First-principles data

Compound, Symmetry, System, Theory, Remark, "E_seg (0.0 Å from the fault midplane, coordinated by 8 Al + 4 Sc) [eV]", "E_seg (2.3 Å from the fault midplane, coordinated by 8 Al + 4 Sc) [eV]", "E_seg (4.7 Å from the fault midplane, coordinated by 8 Al + 4 Sc) [eV]"
Al3Sc, Pm-3m, "Si on Al's site at the coherent twin boundary on (111), a mirror twin, relative to its site in the bulk", r2SCAN (VASP), not checked against measurements, -0.164, 0.015, -0.011